DFT results

Zn2(acetylenedicarboxylate)(acetylenedicarboxylate)(dabco) by r2SCAN-D4 → binding of CF4 22.0 kJ/mol, binding of NF3 18.9 kJ/mol, largest sphere that fits 6.78 Å, largest sphere that passes 5.8 Å